{"formula": "Dy2O3", "sg": "Ia-3", "case": "Mg on Dy's site, site 8a at 0 0 0", "xc": "r2SCAN with HSE06 band edges", "remark": "further charges may be stable", "unpaired electrons outside 4f shells (charge +1)": 0.00, "unpaired electrons outside 4f shells (charge 0)": 1, "unpaired electrons outside 4f shells (charge -1)": 0.00}